compound & symmetry & theory & lowest zone-center optical phonon frequency (negative if imaginary) [cm^-1] \\
\hline
AgPdNi3 & C2/c & DFT-PBEsol & 73.73 \\